PBEsol run on Cd2OSe [I-42d], (110) surface, t_film = 5.9 Å finished: ionization potential = 5.6 eV
r2SCAN run on BaTiV2O8 [P-3m1], (10-10) surface, t_film = 9.5 Å finished: computed Eg^dir = 2.744 eV
r²SCAN+SOC run on TiRh2Sn [I4/mmm] finished: density of states within about 0.2 eV of the Fermi energy = 0.500 states/eV per atom, average electron speed at the Fermi level = 2.473 10⁵ m/s
HSE06 run on pyrite-type GeN2 [Pa-3], Te incorporated on the Ge sublattice (Te_Ge), 1-in-8 replacement (remark: doubtful: it includes the strain energy of another functional's geometry) finished: energy of substitution = 5.9 eV
mBEEF run on LaCoBN [P4/nmm], C substituting for B, 1 in 8 finished: density of states within about 0.4 eV of the Fermi energy = 0.179 states/eV per atom
PBEsol run on baryte (barium sulfate), (001) surface, t_film = 3.6 Å finished: ionization potential = 6.4 eV
HSE06 run on KTlCu2Cl4 [I222], (010) surface, t_film = 18.4 Å finished: ionization potential = 6.8 eV
r2SCAN run on Ta2Ti3Pt3 [Cmmm] finished: computed bandgap energy = 0.0 eV
r2SCAN run on NbMo3Se6Te2 [P3m1], neutral Se self-interstitial (Se_i), 36 atoms per supercell finished: density of states within about 0.4 eV of the Fermi energy = 0.251 states/eV per atom
r²SCAN+SOC run on CaPtSi [Pnma], (010) surface, t_film = 6.5 Å finished: vacuum work function = 3.4 eV
PBEsol run on Zn5SeTe4 [Cm], (010) surface, 6.4 Å film finished: ionization potential = 5.3 eV
r2SCAN run on ZrCoCu2 [I4/mmm] finished: E_form = -0.1 eV/atom
HSE06 run on Mg2RhAu [P4/mmm], (110) surface, t_film = 13.7 Å finished: density of states within about 0.2 eV of the Fermi energy = 0.268 states/eV per atom
PBEsol+DMFT run on Mg3TiRh4 [P4/mmm] finished: largest screened d-shell local moment in the paramagnetic phase = 0.057 μB, max. instantaneous d moment = 1.543 μB, quasiparticle mass enhancement = 1.111
HSE06 run on Cd4Se3Te [Pm], neutral Te antisite on the Cd site (Te_Cd) (site 3 of 4), 32 atoms per supercell finished: computed maximum gap around the Fermi energy = 0.654 eV, computed highest occupied to lowest unoccupied eigenvalue gap = 0.654 eV, total spin moment ms of the cell = 2 μB, largest local magnetic moment (spin contribution) = 0.640 μB
PET-OMat-S (machine-learned potential) run on half-Heusler TiPtGe, Ta incorporated on the Ge sublattice (Ta_Ge), 1-in-8 replacement finished: energy of substitution = 2.9 eV
vdW-DF2 run on FrAu3Se2 [P-3m1] (remark: doubtful: it relaxed to a cell whose proportions differ from the given one's by over 8%) finished: computed maximum gap around the Fermi energy = 2.373 eV, computed highest occupied to lowest unoccupied eigenvalue gap = 2.373 eV
r2SCAN run on sulvanite-type copper tantalum telluride, P incorporated on the Te sublattice (P_Te), 1-in-16 replacement finished: energy of substitution = 0.9 eV
HSE06+D3 run on aluminium oxychloride (AlOCl) [Pca21], atomically thin sheet, 2 ML finished: computed bandgap energy = 5.8 eV
r2SCAN run on Mg5YAg6 [P2/m] finished: density of states within about 0.4 eV of the Fermi energy = 0.326 states/eV per atom
PBEsol run on Ca3MnGa3Ge2 [P-62m] (remark: without LO-TO splitting) finished: highest Γ-point phonon frequency = 235 1/cm
vdW-DF2 run on Ca2TaPt3Si4 [C222] finished: density of states within about 0.4 eV of the Fermi energy = 0.456 states/eV per atom
HISS run on Sc2N [P63mc], (11-20) surface, t_film = 4.8 Å (remark: doubtful: it includes the strain energy of another functional's geometry) finished: specific surface energy = 1.8 J m-2
MACE-MPA-0 (machine-learned potential) run on indium antimonide-IV [Cmcm], Mn incorporated on the In sublattice (Mn_In) (site 2 of 2), 1-in-12 replacement finished: energy of substitution = 0.8 eV
r²SCAN+D3(BJ)-ATM run on Rh5AgIn4 [P4/mmm], (101) surface, 12.5 Å film finished: density of states within about 0.2 eV of the Fermi energy = 0.491 states/eV per atom
LDA run on tricopper silicide (Cu3Si) [C2/m], Zn incorporated on the Si sublattice (Zn_Si), 1-in-8 replacement (remark: doubtful: it includes the strain energy of another functional's geometry) finished: energy of substitution = -0.3 eV
AM05 run on RuSe2 [Pa-3], (001) surface, 12.0 Å film (remark: doubtful: it includes the strain energy of another functional's geometry) finished: specific surface energy = 1.1 J m-2
TM run on TiMo5IrAg [Pmm2], Mg incorporated on the Ag sublattice (Mg_Ag), 1-in-4 replacement finished: density of states within about 0.4 eV of the Fermi energy = 0.977 states/eV per atom
SCAN run on MgPb3SnS5 [R3m] finished: me* = 0.28 m_e
PBEsol run on Y3CuGa2Al3 [P-62m], (10-10) surface, 6.0 Å film finished: specific surface energy = 1.5 J m-2
PBEsol run on TaW2 [P63/mmc] finished: average volume per atom = 17 A^3/atom
PBEsol run on LiLa2RuO6 [P21/c], neutral Li-on-La antisite, 40-atom cell, from the pure elements (remark: not the ground state) finished: E_f = 6.4 eV